1. wurtzite GaN (space group P63mc), B on Ga's site next to a vacancy of Ga, net spin 1 μB at charge +2 and 0 μB at charge +1, in a metastable form at charge +1: DFT (r2SCAN) (remark: the same atoms are lower as another defect; the spin is unsure; may be a broken-symmetry spin state; one charge would lose its carrier to a band; this method missed its lab check) (+2/+1) thermodynamic transition level above the valence band edge 0.00 eV, (+2/+1) thermodynamic transition level below the conduction band edge 2.37 eV
2. ordered InAs0.25P0.75 (space group #215), Na interstitial defect (Na_{i}), chemically ordered alloy: HSE06 + a hydrogenic model with r2SCAN's band mass (remark: a lower state may be missing; this method missed its lab check) (+1/0) thermodynamic transition level above the valence band edge 1.15 eV, donor ionization energy (+1/0) 0.00 eV
3. alpha-quartz SiO2 (space group P3221), As on Si's site next to interstitial H, net spin 1 μB at charge -1 and 0 μB at charge -2, in a metastable form at charge -1: HISS (remark: one charge is never the lowest (negative U); the pair isn't bound at some charges; this method missed its lab check) (−1/−2) thermodynamic transition level above the valence band edge 7.13 eV, (−1/−2) thermodynamic transition level below the conduction band edge 1.84 eV
4. Si, C–Zn complex (C_{Si}–Zn_{Si}), spin-polarized, total moment 1 μB at charge state -1 and 0 μB at charge state -2: DD-r2SCAN (−1/−2) thermodynamic transition level above the valence band edge 0.66 eV, (−1/−2) thermodynamic transition level below the conduction band edge 0.49 eV
5. OH-substituted 1T-PtSe2 single layer, OH on the Se sublattice, free-standing: rev-vdW-DF2 (remark: its spin or shape changed in this method; such values missed their lab check) (+1/0) thermodynamic transition level above the valence band edge 0.60 eV, donor ionization energy (+1/0) 0.71 eV, ε(+1/0) − E_vac -5.26 eV, acceptor ionization energy (0/−1) 1.22 eV, (0/−1) thermodynamic transition level below the conduction band edge 0.08 eV, ε(0/-1) − E_vac -4.64 eV
6. N substitutional at the O site of freestanding single-layer BiOCl: hybrid DFT (HSE06) (remark: such values missed their lab check) (+2/−1) thermodynamic transition level above the valence band edge 1.09 eV, (+2/−1) thermodynamic transition level below the conduction band edge 2.68 eV, ε(+2/-1) − E_vac -7.09 eV
7. Co substituting for W in free-standing monolayer 2H-WS2: r2SCAN+rVV10 (remark: such values missed their lab check) (+1/0) thermodynamic transition level above the valence band edge 0.26 eV, donor ionization energy (+1/0) 1.71 eV, ε(+1/0) − E_vac -5.69 eV, acceptor ionization energy (0/−1) 1.27 eV, (0/−1) thermodynamic transition level below the conduction band edge 0.70 eV, ε(0/-1) − E_vac -4.68 eV
8. Sb substituting for Mo in free-standing monolayer 2H-MoS2: rev-vdW-DF2 (remark: such values missed their lab check) (+1/0) thermodynamic transition level above the valence band edge -0.02 eV, donor ionization energy (+1/0) 1.75 eV, ε(+1/0) − E_vac -6.18 eV, acceptor ionization energy (0/−1) 0.83 eV, (0/−1) thermodynamic transition level below the conduction band edge 0.90 eV, ε(0/-1) − E_vac -5.33 eV